the reaction cyclo[C(O)CCH2CHCHCCHCH]* + O* → cyclo[C(O)CCHCHCHCCHCH]* + OH* on Rh(100) was studied in RPBE//rev-vdW-DF2 (remark: not checked against measurements), where its reaction energy relative to isolated adsorbed species, without coadsorbate interactions equals -0.12 eV.

Within r2SCAN on r2SCAN+rVV10 geometries, the reaction Si-O + HBr → Si-Br + H-O of one molecule with one Si-O bond in amorphous HfSiO4 (at one 1.62 Å bond picked as typical, with the attacked Si bonded to 4 O, and the leaving O to 2 Si at an angle of 138° to the bond) (remark: the same calculation in r2SCAN+rVV10 missed its lab check on reaction energies; a learned potential made the glass; other bonds change too; the search is unsure in glasses with a metal) is found to have a Δ_rE relative to the infinitely separated molecule and glass, negative if exoergic of 1.15 eV.

the surface reaction SiHI2(a) → SiI2(a) + H(a) on the Si termination of HfSi(210) (unit cell axes b < c < a) was studied in optB88-vdW//rev-vdW-DF2 (remark: not checked against measurements; an adsorbate has partly split), where its reaction energy relative to isolated adsorbed species, without coadsorbate interactions equals 0.16 eV.

Within RPBE//rev-vdW-DF2, CC(O)CHC(CF)O* → CC(O)CHC(C)O* + F*, Al/Cu-terminated η2-CuAl(001), axes b < c < a (remark: not checked against measurements; the surface itself rearranges) is found to have a reaction energy relative to isolated adsorbed species, without coadsorbate interactions of -2.11 eV.

The reaction F* + H* → HF(g) (recombinative desorption) at facing atoms of two dimer rows (Si-F and Ge-H) on (2×1)-reconstructed Si(001) slab with the remaining surface sites capped by H atoms (periodic cell with a 2.36 nm² cross section) was studied in rev-vdW-DF2//r2SCAN+rVV10 (remark: not checked against measurements; a state with two lone dangling bonds may have a lower, spin-polarized form), where its reaction energy ΔE with the products at infinite separation equals 2.96 eV, its reaction energy to the adsorbed products, before desorption equals 2.55 eV and its ΔE for desorption of the volatile product equals 0.41 eV.

Within RPBE//rev-vdW-DF2, the splitting of adsorbed O2 into 2 adsorbed oxygen atoms on the ruthenium (0001) surface carrying 9.8 CO species per square nanometer (simulation cell of 1.02 nm² in the surface plane) (remark: not checked against measurements) is found to have a reaction energy relative to isolated adsorbed species, without coadsorbate interactions of -3.15 eV.

Within rev-vdW-DF2//r2SCAN+rVV10, the etch step (*Ge)GeF3 + F2(g) → *GeF + GeF4(g) (F2 breaking the last Ge-Ge back bond; once the site has reacted with 2 HF) on Ge(111), with one H on each top Ge atom (1.25 nm² cell) (remark: not checked against measurements; may include the relief of strain in an etched pit) is found to have an E_rxn (non-interacting products minus non-interacting reactants) of -5.33 eV.

the reaction CH3* → CH2* + H* on Si-terminated CoSi2(111) precovered with 5.4 CH3 per nm² (simulation cell of 1.12 nm² in the surface plane) was studied in r2SCAN+rVV10//rev-vdW-DF2 (remark: not checked against measurements; the surface itself rearranges; the layer rearranges into a lower form than its reference), where its reaction energy relative to isolated adsorbed species, without coadsorbate interactions equals 0.69 eV.

The reaction O-Si(OEt)3* + OH → O-Si(OEt)2(OCHMe)* + H2O (hydrogen abstraction by a radical; following O-H* + Si(OEt)4 → O-Si(OEt)3* + EtOH; the grafted Si is bonded to one O of the surface) on α-cristobalite SiO2(101) at a hydroxyl coverage of 4.9 nm⁻² (one OH per silanol Si) (periodic cell with a 1.63 nm² cross section) was studied in RPBE//r2SCAN+rVV10 (remark: not checked against measurements), where its E_rxn (non-interacting reactants to non-interacting products) equals -1.18 eV, its energy change on going from infinitely separated reactants to surface-bound products, before any desorb equals -1.51 eV and its ΔE for desorption of the volatile product equals 0.32 eV.

The reaction Ga-O + H2 → Ga-H + H-O of one molecule with one Ga-O bond in amorphous Ga2O3 (at one 1.79 Å bond picked for a low transition state, with the attacked Ga bonded to 4 O, and the leaving O to 2 Ga at an angle of 103° to the bond) was studied in r2SCAN on r2SCAN+rVV10 geometries (remark: the same calculation in r2SCAN+rVV10 missed its lab check on reaction energies; a learned potential made the glass; other bonds change too; the search is unsure in glasses with a metal; reducing the cations instead may be far more favourable; includes a lasting rearrangement of the glass), where its Δ_rE relative to the infinitely separated molecule and glass, negative if exoergic equals -0.16 eV.

the reaction Ti(cyclo[CCHCHCHCHCH])(C6H6)* → Ti(C6H6)* + cyclo[CCHCHCHCHCH]* on Si/Ti-terminated Ti5Si3(0001) was studied in RPBE//rev-vdW-DF2 (remark: this method puts whole depositions too far uphill; the program warned about an electronic state), where its reaction energy relative to isolated adsorbed species, without coadsorbate interactions equals 0.06 eV.

The reaction Ge-O + HBr → Ge-Br + H-O of one molecule with one Ge-O bond in GeO2 in the amorphous state (search over bonds of this kind, lowest result) was studied in PBE0-D3(BJ) on r2SCAN+rVV10 geometries (remark: the same calculation in r2SCAN+rVV10 missed its lab check on reaction energies; a learned potential made the glass; the attacked bond doesn't fully break), where its Δ_rE relative to the infinitely separated molecule and glass, negative if exoergic equals -1.05 eV.

Within r2SCAN+rVV10, the reaction Si-O + HBr → Si-Br + H-O of one molecule with one Si-O bond in a-SiO_x with x = 1.75 (simulation cell: Si40O70) (search over bonds of this kind, lowest result) (remark: this method missed its lab check on reaction energies; the glass is a bond-switching model) is found to have a Δ_rE relative to the infinitely separated molecule and glass, negative if exoergic of -0.45 eV.

the reaction Al(hfac)Cl2* → Al(hfac)Cl* + Cl* on Al/Cu-terminated θ-CuAl2(101) (hfac: hexafluoroacetylacetonate) was studied in optB88-vdW//rev-vdW-DF2 (remark: this method puts whole depositions too far uphill; the surface itself rearranges), where its reaction energy relative to isolated adsorbed species, without coadsorbate interactions equals -0.44 eV.

The etch step (*As)2(*AsH)InF → the surface without it + InF(g) (InF leaving; once the site has reacted with 1 HF) on clean InAs(110) surface (lateral cell area of 1.57 nm²) was studied in HSE06-D3(BJ)//r2SCAN+rVV10 (remark: not checked against measurements), where its ΔE_rxn (to separated products) equals 2.70 eV and its desorption energy of the gaseous reaction product equals 1.10 eV.

Within optB88-vdW//rev-vdW-DF2, CH3NC(ads) → CH2NC(ads) + H(ads) on Ni-terminated δ-Ni2Si(100) (axes b < a < c), Si-precovered at 15.3 nm⁻² (simulation cell of 1.05 nm² in the surface plane) (remark: not checked against measurements) is found to have a reaction energy relative to isolated adsorbed species, without coadsorbate interactions of 0.03 eV.